formula; space group; functional; ρ [g/cm³]; energy relative to competing phases [meV/atom]; E_coh [eV/atom]
Ca2BiBr; C2/c; DFT (r2SCAN); 4.68; 45; 3.46